{"formula": "ZnGaAlTe2Se2", "sg": "P1", "xc": "HSE06", "theoretical band gap [eV]": 2.38}
{"formula": "CsZnI3", "sg": "No. 36", "xc": "HSE06", "theoretical band gap [eV]": 4.09}
{"formula": "Lu13Ni6In", "sg": "No. 166", "xc": "r2SCAN", "theoretical band gap [eV]": 0.00}
{"formula": "Zn2Al", "sg": "No. 164", "xc": "r2SCAN", "theoretical band gap [eV]": 0.00}
{"formula": "Cs3Li2PuBr9", "sg": "No. 164", "xc": "HSE06", "theoretical band gap [eV]": 1.41}
{"formula": "MgMn2(PO4)2F2", "sg": "No. 1", "xc": "HSE06", "theoretical band gap [eV]": 3.06}
{"formula": "Li2UI6", "sg": "No. 163", "xc": "HSE06", "theoretical band gap [eV]": 2.60}
{"formula": "AgC3N2H6S", "sg": "P-1", "xc": "HSE06", "theoretical band gap [eV]": 4.41}
{"formula": "K2Zn2MnTe4", "sg": "C2/m", "xc": "HSE06", "theoretical band gap [eV]": 1.62}
{"formula": "C20H28MnNa2O26", "sg": "C2/m", "xc": "HSE06", "theoretical band gap [eV]": 2.57}
{"formula": "SrCuMnS3", "sg": "P21/m", "xc": "r2SCAN", "theoretical band gap [eV]": 0.00}
{"formula": "krautite MnHAsO4·H2O", "xc": "HSE06", "theoretical band gap [eV]": 3.76}
{"formula": "C14H14Cu2I2N4", "sg": "No. 15", "xc": "r2SCAN+rVV10", "theoretical band gap [eV]": 1.17}
{"formula": "Rb2YCu3F12", "sg": "No. 5", "xc": "HSE06", "theoretical band gap [eV]": 1.71}
{"formula": "RbMnSbTe3", "sg": "No. 11", "xc": "HSE06", "theoretical band gap [eV]": 1.53}
{"formula": "SrAgSb2", "sg": "No. 62", "xc": "r2SCAN+rVV10", "theoretical band gap [eV]": 0.00}
{"formula": "double perovskite Ba2LuReO6", "xc": "HSE06", "theoretical band gap [eV]": 0.77}
{"formula": "Fr2U3S8", "sg": "No. 12", "xc": "HSE06", "theoretical band gap [eV]": 0.65}
{"formula": "GaW4S8", "sg": "No. 216", "xc": "r2SCAN", "theoretical band gap [eV]": 0.00}
{"formula": "ZnInMoO4", "sg": "No. 74", "xc": "r2SCAN+U", "theoretical band gap [eV]": 1.56}
{"formula": "CaMgGa", "sg": "No. 62", "xc": "r2SCAN", "theoretical band gap [eV]": 0.00}
{"formula": "ordered CdTe0.25Se0.25S0.5", "sg": "No. 121", "xc": "HSE06", "theoretical band gap [eV]": 1.59}
{"formula": "Fr2TeBr4Cl2", "sg": "No. 139", "xc": "HSE06", "theoretical band gap [eV]": 2.66}
{"formula": "Y6CoCu5", "sg": "Immm", "xc": "r2SCAN", "theoretical band gap [eV]": 0.00}